Calculated properties

At the DFT-r2SCAN level, tetragonal ordered ZnSe₀.₂S₀.₈ in #119 shows a cV(298 K) of 0.426 kJ/(kg K).
At the r2SCAN+rVV10 level, monoclinic magnesium cadmium telluride (MgCd₂Te₃) in #9 shows a cV(298 K) of 0.228 kJ/(kg K).
At the DFT-r2SCAN level, orthorhombic CuHgSeCl in #55 shows a cV(298 K) of 0.253 kJ/(kg K).
According to r2SCAN+rVV10, trigonal WMoSe₂S₂ in #156 has a cV(298 K) of 0.263 kJ/(kg K).